According to PET-OMAD-S (machine-learned potential), LaPdIn2 (Fm-3m) (remark: doubtful: the cell and its end members may not have kept one structure) has a ΔE_mix vs. Pm-3m PdIn and Pm-3m LaIn of 37.91 meV/atom.